DFT results

DD-PBE0 on HSE06 geometries gives silicon on the gallium site paired with oxygen on the arsenic site (Si_Ga–O_As) in zinc-blende GaAs (F-43m) (charge -1, spin 1/2, about Cs symmetry, nucleus: As with 4 Ga at 2.44 to 2.68 Å, 2.68 Å from the atom with the most spin, mean of 2 alike) (remark: this charge is never the stable one) a ⁷⁵As nuclear quadrupole coupling constant of -25.6 MHz and an integrated spin magnetization in the atom's Voronoi volume of 0.052 electrons.